Calculated properties

infinite-layer CoCaO2 in P4/mmm by vdW-DF-cx → net magnetic moment 0.46 μB per atom